Simulation summary

| formula | symmetry | case | functional | remark | result |
|---|---|---|---|---|---|
| C8H4K2O4 | P2_1/c, monoclinic | electrons as charge carriers | r2SCAN with spin–orbit coupling | The electrons are so heavy that they may hop rather than move in bands, which the calculation assumes | Seebeck coefficient at 900 K (doping 1e+18 per cm³) -761 μV/K; Seebeck coefficient at 900 K (doping 1e+19 per cm³) -562 μV/K; Seebeck coefficient at 900 K (doping 1e+20 per cm³) -363 μV/K; Seebeck coefficient at 900 K (doping 1e+21 per cm³) -160 μV/K |
| WMo2S6 | P3m1 | electrons | HSE06 with spin–orbit coupling | - | Seebeck coefficient at 600 K (doping 1e+18 per cm³) -659 μV/K; Seebeck coefficient at 600 K (doping 1e+19 per cm³) -462 μV/K; Seebeck coefficient at 600 K (doping 1e+20 per cm³) -269 μV/K; Seebeck coefficient at 600 K (doping 1e+21 per cm³) -112 μV/K |